Computed values

Formula	Symmetry	Case	Method	Remark	Result	experimental value
Fe2CoPd	P4/mmm	-	r²SCAN	-	density of states within about 0.4 eV of the Fermi energy 0.564 states/eV per atom; degree of spin polarisation around E_F -58.16 %; largest on-site spin moment 3.221 Bohr magnetons	-
orthorhombic IrSi	-	-	vdW-DF-cx	doubtful: it includes the strain energy of another functional's geometry	enthalpy of formation -0.7 eV atom⁻¹	formation enthalpy = -128 kJ/mol (298 K)
Al2GeTe	I-42d	(1 1 0) surface, film thickness 19.0 Å	MS-PBEl	-	ionisation energy 4.9 eV	-
LaPtGe2	P21/m	neutral Pt vacancy, 32-atom cell	PBEsol	-	density of states within about 0.4 eV of the Fermi energy 0.425 states/eV per atom	-
Cs2MgBrCl3	Immm	-	HSE06	-	enthalpy of formation -2.0 eV atom⁻¹	-
ZrPd7As2	I4/mmm	W substituting for Zr, 1 in 5	r²SCAN	-	energy of substitution 4.2 eV	-
LaPtGa3	I4mm	-	r²SCAN	-	density of states within about 0.2 eV of the Fermi energy 0.429 states/eV per atom	-
Ti6SiC2N2	C2/m	-	r²SCAN	-	V/N 12 Å^3/atom	-
Ca3SiO5	P63mc	neutral Ca vacancy, 36-atom cell	r²SCAN	-	largest on-site spin moment 0.596 Bohr magnetons	-
Sc3Au3Zn2Sn	Amm2	-	AM05	doubtful: it includes the strain energy of another functional's geometry	ScAuSn–ScAuZn mixing energy (P-62m endmembers as reference) -37.10 meV atom⁻¹	-
ordered Ge1.5Si1.5N4	P-6	Hf-for-Ge substitution, site fraction 1/6	r²SCAN	-	threshold energy for strong absorption (10 per micrometer) 5.028 eV; spectral reflectance at 589 nm 13.68 %; n(589 nm) 2.174; absorption index k at 589 nm 0.000; n(193 nm) 2.591; absorption index k at 193 nm 0.781	-
V2W7	P-3m1	(10-10) surface, film thickness 7.6 Å	PBEsol	-	E_vac − E_F 4.3 eV	-
Ca2Pd3AuAl4	P-4m2	-	PBEsol	-	density of states within about 0.4 eV of the Fermi energy 0.504 states/eV per atom	-
Ba4Mg4As3PO2	Amm2	-	PBEsol	doubtful: the gap is so narrow that the bands may be inverted	hole eff. mass (directional harmonic avg.) 0.365 mₑ	-
ordered InAl0.5Ga0.5Se3	P1	-	MGGAC	doubtful	hole eff. mass (directional harmonic avg.) 0.599 mₑ	-
TiSi3C4	Amm2	neutral Si vacancy (site 1 of 2), 64 atoms per supercell	PBEsol+DMFT	-	maximum PM-phase persistent d-shell moment 0.227 Bohr magnetons; maximum short-time (τ = 0) d-shell moment 1.477 Bohr magnetons	-
ScNi2Pt2Au	Imm2	-	SCAN+rVV10	-	V/N 14 Å^3/atom	-
IrNi	R-3m	(10-10) surface, film thickness 3.8 Å	vdW-DF	-	density of states within about 0.2 eV of the Fermi energy 1.996 states/eV per atom; degree of spin polarisation around E_F -28.01 %; largest on-site spin moment 0.611 Bohr magnetons	-
VSn2PtS8	Cm	free-standing 2D crystal, 1-layer-thick film	MACE-MPA-0 (machine-learned potential)	doubtful: it includes the strain energy of another functional's geometry	enthalpy of formation -0.4 eV atom⁻¹	-
SrFeO6I	P312	(11-20) surface, film thickness 7.8 Å	HISS	not the ground state	E_vac − E_CBM 5.8 eV	-
NaGeSb	P6_3mc	(10-10) surface, film thickness 13.9 Å	r²SCAN	-	calculated band-gap energy 0.0 eV	-
Ru2AlP	Cmcm	(1 0 0) surface, film thickness 6.1 Å	PBEsol	-	γ_surf 2.3 J m-2	-
In3GaAlAsSb4	Pm	-	PET-OMat-S+D3(BJ) (machine-learned potential)	-	max. Γ phonon freq. (computed cell) 347.9 cm-1; In4AlAsSb4–Ga4AlAsSb4 mixing energy (R3m endmembers as reference) 13.47 meV atom⁻¹	-
InAuSb2	P3m1	(11-20) surface, film thickness 4.3 Å	r2SCAN+D4	-	density of states within about 0.2 eV of the Fermi energy 0.725 states/eV per atom	-
Ag12Zn3Ga	P4/mmm	neutral Ag-on-Zn antisite defect (site 1 of 2), 32 atoms per supercell	HSE12s	-	density of states within about 0.4 eV of the Fermi energy 0.234 states/eV per atom	-
Mg3Zn2Sn	P4/mmm	(1 1 0) surface, film thickness 4.7 Å	r2SCAN+SOC	doubtful	density of states within about 0.2 eV of the Fermi energy 0.287 states/eV per atom	-
ordered Zr0.75Ti0.25O2	Cmmm	-	rigid-ion Morse (force field)	-	V/N 12 Å^3/atom	-
Li2AgAsSe2S2	Fmm2	-	r²SCAN	-	hole eff. mass (directional harmonic avg.) 1.186 mₑ; G_H 12.63 GPa; E_VRH 33.93 GPa; max. Γ phonon freq. (computed cell) 412.6 cm-1; Li2AgAsS4–Li2AgAsSe4 mixing energy (I-42m endmembers as reference) 3.939 meV atom⁻¹; Hill-averaged Poisson ratio 0.343	-
Ti3RuZn2	-	film, in (101) orientation,, t_film ≈ 9 Å, surface ∥ parent {310}_cubic, outermost Ti → Nb	r²SCAN	-	magnetic moment 0.1 μB per atom	-
Sr2Ir3PtGa4	P-4m2	neutral interstitial Pt, 30-atom supercell, referenced to the pure elements	PET-MAD-S 1.6 (machine-learned potential)	-	defect formation enthalpy ΔH_f 1.6 eV	-
Y2GeO5	C2/c	Zn substituting for Ge, 1 in 4	HSE06	-	a 15.08 Å; unit cell dimension b 6.806 Å; cell parameter along the c axis 10.44 Å; average of the 4 shortest interatomic distances from the doping site 1.897 Å; change in average atomic volume -0.640 %	-
Au2Ag3Zn6	-	film, in (001) orientation,, thickness t ≈ 10 Å (ordered-cell indices), Pt substitution at the outermost Au sites	PBEsol	-	calculated band-gap energy 0.0 eV	-